HSE run on indium antimonide (InSb) in Cmcm, #63 finished: calculated bandgap = 0.00 eV [lab value: InSb (sphalerite, F-43m): band gap 0.17 eV (300 K, direct)]
GGA-PBEsol run on indium carbide (InC) in Fm-3m, #225, with the lattice vectors of InN finished: N(E) within ~0.2 eV of E_F = 0.475 states/eV per atom, average band velocity magnitude at E_F = 8.336 10⁵ m/s, Hill shear modulus = 78.82 GPa, E_Hill = 209.2 GPa, C11 = 357.4 GPa, C12 = 124.2 GPa
MACE-MPA-0 (machine-learned potential) run on Ga-Ta compound GaTa in Cmmm, #65, under uniaxial strain of +3% in the [010] direction, other dimensions fixed (remark: without LO-TO splitting) finished: highest-frequency Γ mode without LO–TO splitting = 189 1/cm
GGA-PBEsol run on GeSi3O8 in C2/m finished: V/N = 8.2 Å³/atom
GGA-PBE run on TiSnS4, sheet, on the lattice of ZrSnS4 finished: electron affinity χ = 6.31 eV
GGA-PBE run on CdSnP2 in P-4m2, at 2 GPa (remark: without LO-TO splitting) finished: highest-frequency Γ mode without LO–TO splitting = 317 1/cm
LDA run on GaAl6N7 in R3m finished: reciprocal of the direction-averaged inverse hole effective mass = 0.762 mₑ
GW (G0W0@PBE) run on h-BN in P63/mmc, +3.38% shear strain between [11-20] and [1-100] finished: calculated bandgap = 5.06 eV [lab value: unstrained BN (hexagonal, P63/mmc): band gap 6.4 eV (approximate)]
GGA-PBE run on barium bismuth tantalum selenide (Ba2BiTaSe6) in Fm-3m, #225 (remark: doubtful) finished: electron band mass = 0.16 mₑ
PET-OMat-S (machine-learned potential) run on indium gallium aluminum arsenide (InGa4AlAs6) in Cm, #8 finished: lowest optical-branch frequency at the BZ center (negative for an imaginary mode) = 40.54 1/cm
PET-OMat-S (machine-learned potential) run on HgCuSTe in R3m, #160 finished: formation energy = -0.06 eV atom⁻¹
PET-OMAD-S (machine-learned potential) run on tin platinum sulfide (Sn3PtS8) in R-3m, #166 finished: formation energy = -0.44 eV atom⁻¹
GGA-PBE run on Co-Pd compound Co2Pd in P-3m1, #164, under biaxial strain of +0.75% in the (0001) plane finished: N(E) within ~0.2 eV of E_F = 0.798 states/eV per atom, average band velocity magnitude at E_F = 4.010 10⁵ m/s, spin polarization P close to the Fermi level = -60.40 %, maximum site-projected spin moment = 1.772 μ_B
r²SCAN+rVV10 run on hafnium zirconium oxide (HfZrO4) in I41/a, #88 (remark: doubtful: it includes the strain energy of another functional's geometry) finished: energy relative to the P21 phase = 32.56 meV/atom
GGA-PBEsol run on Au-Ag-Cd compound AuAg2Cd in Fm-3m, #225 finished: N(E) within ~0.2 eV of E_F = 0.274 states/eV per atom, average band velocity magnitude at E_F = 13.58 10⁵ m/s, C11 = 112.9 GPa, C12 = 123.2 GPa, C44 = 64.02 GPa
GGA-PBEsol run on Be-Ta compound Be12Ta in I4/mmm, #139, under biaxial strain of +4.5% in the (100) plane (remark: doubtful) finished: strain energy = 35.99 meV/atom
r²SCAN run on zinc selenide (ZnSe) in P63mc, #186, with the lattice vectors of ZnS finished: ⟨d_NN⟩ = 2.331 Å, average Se-site bond length (4 nearest neighbors) = 2.334 Å
GGA-PBEsol run on AlTaO4 in Cmc21, -1.5% biaxial strain in the (001) plane finished: calculated bandgap = 3.59 eV
PET-MAD-S 1.6 (machine-learned potential) run on titanium palladium silver silicide (TiPdAgSi) in F-43m, #216 (remark: without LO-TO splitting) finished: highest-frequency Γ mode without LO–TO splitting = 245 1/cm
EAM (force field) run on Fe-Pt-Pd compound Fe6PtPd in P4/mmm, #123 finished: bulk modulus B = 148 GPa
GGA-PBEsol run on TiNiGe in F-43m, on the lattice of TiNiSn finished: Hill shear modulus = 64.01 GPa, E_Hill = 151.7 GPa, C11 = 149.5 GPa, C12 = 45.80 GPa, C44 = 73.71 GPa
GGA-PBEsol run on Mo-Co-Ni compound MoCo8Ni in P3m1, #156 finished: calculated bandgap = 0.00 eV
LDA run on SnGe3Te4 in Cm, -1.5% biaxial strain in the (001) plane, other dimensions held finished: calculated bandgap = 0.36 eV
GGA-PBE run on MgCdPCl in Pmm2, #25 finished: bulk modulus B = 30 GPa